Simulation summary

| compound | case | theory | remark | result |
|---|---|---|---|---|
| bare Ir(111) substrate | ordered monolayer of the phosphonic acid C7H9O3P (R-PO(OH)2 → RPO3H* + ½ H2, R = benzyl), 3.93 molecules per nm², 2 per cell | BEEF-vdW on rev-vdW-DF2 geometries | not checked against measurements; a thicker slab probably binds a little more strongly | energy of reaction per attached molecule starting from the unfunctionalised substrate and the gas (negative if downhill) -0.94 eV |
| hydroxylated monoclinic HfO2(-111), with 2.3 terminal OH and 2.3 bridging OH per nm², then modified (OH replaced by Cl: 3.1 per nm²) | recoil ejection of HfCl2 from the surface, kick along the outward normal to the group HfCl2 as a whole with ligands that it shared with its neighbours, which has 5 Hf-O and 3 Cl-Hf bonds to the surface and whose Hf lies 1.83 Å below the highest atom, 1.31 nm² cell at 0 K | PBEsol on r2SCAN geometries | not checked against measurements | unrelaxed binding energy of HfCl₂ (cost of removal as a neutral unit, all atoms fixed) 19.41 eV |
| N(CH₃)₃ release from AlH₃(N(CH₃)₃)* on Mo(110) precovered with 14.3 Al per nm², leaving AlH₃* and N(CH₃)₃* | 1.12 nm² cell | RPBE//rev-vdW-DF2 | the clean surface was searched harder than the layer | change in transition-state energy from the clean surface, with both energies relative to the gas 0.75 eV |
| solid In(C9H15O2)3 (C9H15O2 has SMILES CCCCC(C(C)=O)=C(C)[O-]) | molecular crystal, space group P-1, 2 formula units per primitive cell, hypothetical packing copied from the Co analogue | rev-vdW-DF2 | - | density ρ 1.385 g/cm3 |